[r2SCAN meta-GGA] Nb5Co4CuAl2Ge3 (I-4m2, no. 119): volume = 15.5 Å³ per atom
[r2SCANh] YHS (P63/mmc, no. 194): volume = 15.1 Å³ per atom
[r2SCAN+rVV10] KMgBr3 (Pnma, no. 62): volume = 27.8 Å³ per atom
[r2SCAN+rVV10] HgCd3Se4 (P63mc): volume = 28.6 Å³ per atom
[r2SCAN meta-GGA] ScMg3Pt4 (Pmma, no. 51): volume = 16.1 Å³ per atom
[r2SCAN meta-GGA] ZnGaGeN3 (P21, no. 4): volume = 11.4 Å³ per atom
[r2SCAN meta-GGA] Mg2NbN3 (Cmcm, no. 63), no spin: volume = 12.2 Å³ per atom
[DFT (PBEsol)] W2Re4CN (P-6m2): volume = 12.4 Å³ per atom